CdTe:Sb (F-43m, N_Sb = 4.5×10²⁰ cm⁻³, 3.12% of Te sites), periodic impurity array (q = 0), undoped r2SCAN+rVV10 latt. params., w/o SOC | HSE06 on r2SCAN geometries (remark: this method missed its lab check) | theoretical shift in band-gap energy when the undoped host is given as many holes, balanced by a uniform negative background charge: 0.000 eV | blue shift of the absorption edge of the undoped host at the same hole concentration in jellium: 0.265 eV | optical effective mass of the undoped host with the same number of holes in a jellium background: 0.591 mₑ | unscreened plasma energy Ep of the host crystal with the same hole density compensated by jellium instead of dopant ions: 1.03 eV
excess Ti atom in non-crystalline Si3N4, energetically preferred site of each cell, arithmetic mean over cells | r2SCAN (remark: not checked against measurements; a learned potential made the glass; the guest binds to a flaw of the glass in some cells; inside a band) | (4+/3+) defect level above the top of the valence band: -0.39 eV
hexagonal lanthanum sesquioxide in P-3m1, lanthanum-site silicon, charge +1, nearly C3v symmetry, local vibrational mode: the highest of 3, 2-fold degenerate | r2SCAN | fractional contribution of the defect's silicon atom to the kinetic energy of the mode: 0.47 | kinetic energy distribution (KED) fraction for the most strongly contributing of 3 O atoms located 1.65 Å from the defect Si: 0.17 | kinetic energy distribution (KED) fraction for the 2nd most contributing of 3 O atoms located 1.65 Å from the defect Si: 0.17 | kinetic energy distribution (KED) fraction for the 3rd most contributing of 3 O atoms located 1.65 Å from the defect Si: 0.17
SnSSe on ZrSe2 with the Se plane at the interface (Se-Sn-S upward), sliding from AbC AcB to AbC BaC stacking, stacking sequence read from the bottom up, capital letters denote anions, lattice-matched by strain | r2SCAN+rVV10 (remark: not checked against measurements) | interlayer binding energy per area in AbC AcB stacking: 17.07 meV/Å^2 | sliding barrier out of AbC AcB stacking: 22.42 meV per unit cell | sliding barrier normalized by interface area, out of AbC AcB stacking: 1.829 meV/Å^2 | sliding barrier out of AbC BaC stacking: 7.40 meV per unit cell | peak interlayer shear stress out of AbC AcB stacking: 377 MPa
tetragonal P42/nmc ZrO2 with Sc and Mo substituting 12.5% and 6.25% of the cations, respectively, zero pressure, one Zr26Sc4Mo2O64 SQS | r2SCAN+rVV10 | V per cation: 33.44 Å3
reaction Al(CH3)3* → Al(CH3)2* + CH3* on Al/Ni-terminated NiAl(110) precovered with 2.4 dmap per nm², 1.64 nm² cell, dmap: 1-dimethylamino-2-propoxide | r2SCAN+rVV10//rev-vdW-DF2 (remark: the same calculation in rev-vdW-DF2 missed its lab check on clean surfaces' barriers; the layer has a lower arrangement that the search missed; the saddle has no imaginary mode on a rigid slab; any barrier to entering the layer is left out) | transition-state energy relative to the gas-phase reactant: -0.35 eV
the gas-phase protolysis Al(CH3CH(CH3)O)(CH3)2 + CH3OH → Al(CH3O)(CH3)2 + CH3CH(CH3)OH | transition-state theory with Eckart tunneling on ωB97M-V//ωB97X-D3(BJ) (remark: this method missed its lab check on rates; overstated, as the saddle lies below the reactants) | log₁₀ reaction probability per collision (100 °C, high-pressure limit): -0.3 | log₁₀ reaction probability per collision (200 °C, high-pressure limit): -0.3 | log₁₀ reaction probability per collision (300 °C, high-pressure limit): -0.8 | log₁₀ reaction probability per collision (400 °C, high-pressure limit): -1.4
cobalt disilicide in Fm-3m, fluorite, sheared on the (110) plane in the [1-10] direction, all other stresses relaxed to zero | r2SCAN | separation of the neighboring silicon atoms pulled apart most when sheared to 0% strain: 2.656 angstrom | separation of the neighboring silicon atoms pulled apart most when sheared to 1.4% strain: 2.675 angstrom | separation of the neighboring silicon atoms pulled apart most when sheared to 3.5% strain: 2.706 angstrom | separation of the neighboring silicon atoms pulled apart most when sheared to 7% strain: 2.759 angstrom | separation of the neighboring silicon atoms pulled apart most when sheared to 10.5% strain: 2.817 angstrom | separation of the neighboring silicon atoms pulled apart most when sheared to 14% strain: 2.877 angstrom
vapor-phase conversion of Ga(CH3)3 and BBr3 into Ga(CH3)2Br and BBr2CH3 by exchange of ligands | CCSD(T)//ωB97X-D3(BJ) (remark: not checked against measurements) | ΔH_rxn at 298 K: -107.3 kJ/mol
SiH4(ad) → SiH3(ad) + H(ad) on RuSi(110) (CsCl prototype, Ru/Si-terminated) with TMM precoverage 2.1 nm⁻², 0.97 nm² cell, tmm: trimethylenemethane | harmonic transition-state theory on RPBE//rev-vdW-DF2 (remark: it may split as it lands) | log10 of the rate constant of the forward reaction in s⁻¹ at 200 °C: 10.0 | log10 of the rate constant of the forward reaction in s⁻¹ at 300 °C: 10.6 | log10 of the rate constant of the forward reaction in s⁻¹ at 400 °C: 11.0
P at the (114)[1-10] Σ9 STGB of bcc W, interstitial solute, areal density 4.69 nm⁻² | PBEsol+SOC + Landauer transport (remark: the same calculation in r2SCAN missed its lab check on pure metals' clean boundaries; the solute changed the boundary's structure; may not be converged) | change in specific resistance relative to the clean grain boundary: 0.41 fΩ m² | resistance–area product (RA): 2.00 fΩ m² | mean electron reflectivity: 61.8 % | conductance per area from the Landauer formula: 0.3083 ×10¹⁵ S/m²
amorphous In-Ga-O with In:Ga = 1:1, O atom (bonded to 1 In and 2 Ga; 3.35 Å from the defect) at an O vacancy (charge +2; the missing O was bonded to 3 Ga; nearest metals Ga at 2.0 Å, Ga at 2.2 Å, Ga at 2.3 Å, Ga at 3.2 Å and In at 3.5 Å) | HSE06 on r2SCAN geometries (remark: such values missed their lab check; a learned potential made the glass) | electric quadrupole coupling constant C_Q of the O-17 nucleus: 5.69 MHz
Pca2_1 Hf0.5Zr0.5O2(111) ferroelectric capacitor with Rh(111) electrodes under short-circuit boundary conditions, 6 cation planes thick, ordered alloy, fcc Rh strained to fit the film, abrupt single-domain model, polarization counted from cubic fluorite, polarized from bottom to top, with one O vacancy just under cation plane 3 from the bottom (by its place in the cubic fluorite), on a site that is threefold in the bulk, one per 45 Å², neutral cell | r2SCAN+rVV10 (remark: not checked against measurements; includes a local reversal of the film's polarization; the defect may be spread over several sites; includes a change in the film far from the defect; includes a slide or shear of the stack; includes the electrode's rearranging) | uncorrected energy cost of creating a vacancy, taking O2 at 0 K as the reference state: 4.78 eV
N_O near the a-HfO2/a-In2O3 interface, d_int = 2.3 Å (in a-In2O3, from interface #1) | HISS (remark: one site in one model; the glass itself may hold the carrier; includes a wider rearrangement of the stack; the same calculation in HSE06 missed its lab check) | (+5/+4) charge transition level above the VBM of amorphous In2O3: 2.14 eV | (+4/+2) charge transition level above the VBM of amorphous In2O3: 2.33 eV | (+2/-1) charge transition level above the VBM of amorphous In2O3: 2.67 eV
Si3N4/GaN system (polar GaN orientations), N atom (bonded to 4 Si at 1.86 to 1.95 Å; 3.2 Å from the defect's centre; 3.8 Å into the amorphous Si3N4 from the interface at the Ga face (0001) of GaN) at an N vacancy (charge +1; 5.3 Å into the amorphous Si3N4 from the interface at the N face (000-1) of GaN) in a stack | HSE06 (remark: one small model of the interface; includes a wider rearrangement of the stack; atoms move off their sites; a bond of the stack has broken) | IAO atomic charge of nitrogen in the electronic ground state: -0.98 e
SiH3CH3* → SiH2CH3* + H* on Co/Si-terminated CoSi(100) with 1.3 iPr-amd per nm², 1.56 nm² cell, iPr-amd: N,N'-diisopropylacetamidinate | RPBE//rev-vdW-DF2 | transition-state energy relative to the separately adsorbed products: 0.59 eV | transition-state energy relative to the gas-phase reactant: 0.17 eV
a-InGaZnO (In:Ga:Zn = 3:2:1), In atom (bonded to 4 O; to 5 O without the defect; 2.46 Å from the defect) at an O vacancy (charge +2; the missing O was bonded to 4 In; nearest metals In at 2.3 Å, In at 2.5 Å, In at 2.6 Å, In at 2.9 Å and In at 3.2 Å) | HSE06 on r2SCAN geometries (remark: such values missed their lab check, which had only other elements; a learned potential made the glass) | QCC C_Q for In-115: -290 MHz
the reaction Ni(CH2CHCH2)2* → Ni(CH2CHCH2)* + CH2CHCH2* on Si-terminated NiSi2(111) precovered with 15.6 Si per nm², 1.15 nm² cell | harmonic transition-state theory on rev-vdW-DF2 (remark: this method missed its lab check on clean surfaces' barriers; may be too fast, as any rise to the separated fragments isn't counted) | log10 of the rate constant of the forward reaction in s⁻¹ at 200 °C: 11.8 | log10 of the rate constant of the forward reaction in s⁻¹ at 300 °C: 12.0 | log10 of the rate constant of the forward reaction in s⁻¹ at 400 °C: 12.2 | log₁₀ of the surface reaction probability per collision from the gas phase at 300 °C: 0.0
a-InGaZnO (In:Ga:Zn = 3:1:2), Zn atom (neighbours O at 1.96, 1.98 and 2.00 Å; H at 1.64 Å; nearest metal Zn at 3.05 Å; 1.64 Å from the defect) at interstitial H (charge -1; as H on metal; nearest metals Zn at 1.6 Å, Zn at 1.8 Å, Zn at 3.0 Å, Zn at 3.6 Å and Ga at 3.7 Å) | r2SCAN (remark: such values missed their lab check; a learned potential made the glass; usually not the lowest form at this charge; includes a lasting rearrangement of the glass; the sign means little, as η is near 1) | C_Q(⁶⁷Zn): -18.5 MHz | EFG asymmetry parameter η: 0.97
otherwise H-terminated Si(110), band of the Si-H stretch of SiH3 bonded to Si (the higher in wavenumber of 2 such; one mode per cell) at the reacting site after the step SiH3CH3(g) → SiH3* + CH3* (at two bonded surface atoms (bare Si and bare Si)), lateral cell size 1.3 nm² | rev-vdW-DF2 (remark: not checked against measurements; the product may have lower forms) | out-of-plane IR intensity per cell: 1.0 km/mol
Si0.5Ge0.5(100)-(2×1) with the single dangling bond of every dimer atom passivated by H, those unreacted Si-H bonds that were held in place (3 per cell) around the step Si-H* + Hf(NEtMe)4 → Si-Hf(NEtMe)3* + HNEtMe, lateral cell size 1.2 nm² | finite-field PBEsol (remark: not checked against measurements; one random arrangement of the alloy; the product may have lower forms; each bond is taken as a local mode) | total IR absorption intensity of these bonds' stretches in the step's product state (E-field along the surface normal): 31 km/mol
gas-phase dissociation SeCl(NHtBu)⁻ (in loosely held pieces) → SeCl + NHtBu⁻ | ωB97M-V//ωB97X-D3(BJ) (remark: not checked against measurements) | energy of dissociation at 0 K: 3.63 eV
HfSiO4 in I41/amd, P on Si's site next to P on Si's site, in its lowest form at each charge | HSE06 (remark: the pair may not be bound; not checked against measurements) | defect level E(0/-2) − Ev, hydrostatic strain with ΔV/V₀ = -1.5%: 6.094 eV | defect level E(0/-2) − Ev, hydrostatic strain with ΔV/V₀ = +1.5%: 5.964 eV | (0/-2) charge transition level above the VBM at -2% biaxial strain in the (001) plane: 6.143 eV | (0/-2) charge transition level above the VBM at +2% biaxial strain in the (001) plane: 5.883 eV | Fermi level above EV at which the stable charge state changes between 0 and -2, for the lowest-energy defect orientation at -1% strain under uniaxial stress along [100]: 6.057 eV | Fermi level above EV at which the stable charge state changes between 0 and -2, for the lowest-energy defect orientation at +1% strain under uniaxial stress along [100]: 5.993 eV
h-boron nitride, boron-site magnesium, total magnetization (μB): 2 for q = +1, 1 for q = 0 | HSE06 (remark: it has rearranged away from the named sites) | (+/0) defect level above the top of the valence band: 0.98 eV | donor ionization energy (+/0): 4.57 eV
amorphous In-Ga-O with In:Ga = 1:2, In atom (bonded to 5 O; to 6 O without the defect; 2.49 Å from the defect) at an O vacancy (charge +2; the missing O was bonded to 2 In and 1 Ga; nearest metals In at 2.1 Å, Ga at 2.2 Å, In at 2.5 Å, In at 2.9 Å and In at 3.1 Å) | LAK on r2SCAN geometries (remark: such values missed their lab check, which had only other elements; a learned potential made the glass; includes a lasting rearrangement of the glass) | QCC C_Q for In-115: 316 MHz
the aqueous cleavage of the Si-O bond of Si(OH)F2-OH by HO2⁻ (keeping its O-O bond), 3 further explicit waters, etchant at 1 mol/L, associative path | LC-ωPBE-D3(BJ)/SMD//B3LYP-D4 (remark: this method missed its lab check) | effective activation Gibbs energy at 25 °C (maximum rise above the lowest preceding minimum, reactants and off-path minima included): 94.9 kJ/mol | log10 of the per-bond transition state theory rate in s⁻¹ at 25 °C in 1 M etchant: -3.8
4H-SiC in P63mc, Al on Si's site next to interstitial H, on the quasi-cubic site of Si, net spin 1 μB at charge -1 and 0 μB at charge -2 | HISS + one-dimensional multiphonon theory with HSE06 coupling (remark: one charge is never the lowest (negative U); the pair isn't bound at some charges; from an extrapolated curve; other routes probably dominate; such values missed their lab check badly, and real capture can be far faster) | hole trapping cross-section at room temperature, direct multiphonon mechanism, trap charge -2 before capture: 2.7e-18 cm²
ZnInGaO4 in R3m, As on O's site, ordered model, (1 Ga + 3 Zn)-coordinated O site, charge -1 | PBEsol (remark: its small supercell probably lowers the symmetry) | radial distance R of the 3 nearest Zn atoms from As: 2.27 angstrom | spring constant along the As–Zn axis for each of the 3 nearest Zn atoms: 9.6 eV/Å² | shortest As–Ga interatomic distance: 2.30 angstrom | bond-stretching force constant k between As and its nearest Ga neighbor: 10.3 eV/Å²
the reaction HfH(cyclo[CCHCHCHCH])Cl* → HfH(cyclo[CCHCHCHCH])* + Cl* on Hf/N-terminated HfN(100) | optB88-vdW//rev-vdW-DF2 (remark: this method puts whole depositions too far uphill) | reaction energy E_rxn, non-interacting separate adsorbates: 0.63 eV
HO2⁻-induced Hf–O scission in Hf(OH)3-OHf(OH)3 (a cluster mimicking HfO2) in aqueous medium via a pathway that preserves the reagent's O–O bond, plus 3 explicit H2O, etchant conc. 1 M, route beginning with attachment of the incoming group to the metal | ωB97M-V/SMD//B3LYP-D4 (remark: this method missed its lab check; includes the metal's uptake of water; the metal may hold too few waters; forms with a further bridge, which can be much lower, were left out) | ΔG of INT3 vs. separated reactants (bond intact, new ligand other than H2O on the metal, 25 °C): -158.9 kJ/mol | ΔG(TS4) vs. separated reactants (Hf–O cleavage, 25 °C): -111.6 kJ/mol | Gibbs energy ΔG of the post-reactive complex relative to the reactants at infinite separation (25 °C): -126.6 kJ/mol
amorphous Ga-Zn oxide (Ga:Zn = 2:1), Zn atom (bonded to 4 O; 3.98 Å from the defect) at interstitial H (charge -1; as a hydroxyl; nearest metals Ga at 2.4 Å, Ga at 2.5 Å, Ga at 2.6 Å, Ga at 2.8 Å and Zn at 3.0 Å) | r2SCAN (remark: not checked against measurements; a learned potential made the glass; metals trap two of the electrons; includes a lasting rearrangement of the glass; without the cell's charged background, about 0.2 eV higher per unit of positive charge; with the core hole its sign may differ) | initial-state chemical shift of the Zn 1s binding energy from its mean in the defect-free film: 0.35 eV | initial-state Zn 1s core-level shift (CLS) from the same atom's binding energy in the pristine structure: -0.07 eV
Al2O3/In0.5Ga0.5As(001) stack (cation-terminated substrate), O atom (bonded to 1 Si at 1.70 Å, 1 Al at 1.88 Å and 1 In at 2.36 Å; bonded to the added Si; 0.4 Å into the amorphous Al2O3 from the interface) at a Ga dangling bond (backed by two As and one O) with Si in place of the Ga (charge 0; 0.2 Å into the In0.5Ga0.5As from the interface) in a stack | r2SCAN ΔSCF on HSE06 geometries (remark: atoms' shifts narrowly missed their lab check; one small model of the interface; the alloy is an ordered stand-in) | ΔBE(O 1s) vs. the interior mean of defect-free amorphous Al2O3: -0.20 eV